| compound | space group | system | method | remark | result |
|---|---|---|---|---|---|
| plutonium(III) bromide (PuBr3) | #63 | - | rVV10+SOC | - | maximum local spin moment 4.731 μB; magnitude of the largest atomic orbital magnetic moment 2.938 μB |
| ZnVO3 | Cmcm | (010) surface, 5.1 Å film | HSEsol | - | maximum local spin moment 0.757 μB |
| Sr4IrO6 | #167 | - | optPBE-vdW | - | maximum local spin moment 0.580 μB |
| copper(II) metasilicate (CuSiO3) | #51 | - | PBEsol+SOC | not the ground state | maximum local spin moment 0.635 μB; magnitude of the largest atomic orbital magnetic moment 0.078 μB |
| AgCuF6 | #149 | neutral O in an interstitial position (O_{i}), 24-atom cell | DFT (r2SCAN) | doubtful | maximum local spin moment 1.051 μB |
| CaMnGe2O7 | #5 | - | BEEF-vdW | - | maximum local spin moment 2.700 μB |
| Mg2Cr2O7 | #12 | (1 1 0) surface, 14.8 Å film | r²SCAN+rVV10 | - | maximum local spin moment 1.452 μB |
| TiVO4 | #29 | - | HISS | - | maximum local spin moment 0.837 μB |
| Ca6RuO8 | #139 | - | hybrid DFT (HSE06) | - | maximum local spin moment 1.610 μB |
| Ba2CuP2O8 | #12 | (0 0 1) surface, 19.8 Å film | vdW-DF-cx | not the ground state | maximum local spin moment 0.129 μB |
| K2MoO3S | #12 | neutral Mo self-interstitial (Mo_{i}), 28-atom cell | DFT (r2SCAN) | doubtful: two programs disagree under PBEsol | maximum local spin moment 1.201 μB |
| Rb5SrK2Zn4Ge4 | #1 | close pair | r²SCAN+rVV10 | - | maximum local spin moment 0.000 μB |
| quadruple perovskite YMn3Al4O12 | - | Pb incorporated on the Mn sublattice (Pb_{Mn}), 1 in 6 | mTASK | not the ground state | maximum local spin moment 4.036 μB |
| Rb3KAu2Sb2 | #6 | neutral missing K atom (v_{K}), 32-atom cell | hybrid DFT (HSE06) | - | maximum local spin moment 0.063 μB |
| Cs2VF4 | #139 | - | DFT (r2SCAN) | not the ground state | maximum local spin moment 2.418 μB |
| K6CuSi2O8 | #2 | - | DFT (PBEsol) | - | maximum local spin moment 0.542 μB |